Simulation summary

SnSi3C4 [P-43m] was studied in r2SCAN, where its direction-averaged hole mass m_h (harmonic mean) equals 0.599 m₀, its highest phonon frequency at q = 0 for the cell used in the calculation equals 806.7 cm^-1 and its formation energy referenced to the F-43m phases of SnC and SiC equals 103.9 meV per atom. Ba3SrO2I4 [Cm] was studied in PBE+D3 (remark: doubtful), where its direction-averaged hole mass m_h (harmonic mean) equals 1.753 m₀. monoclinic ordered MoS₀.₂₅Se₁.₇₅ [No. 8] was studied in rev-vdW-DF2, where its direction-averaged hole mass m_h (harmonic mean) equals 0.954 m₀. tetragonal ordered AlP₀.₅As₀.₅ [No. 115] was studied in PBEsol, where its direction-averaged hole mass m_h (harmonic mean) equals 0.283 m₀.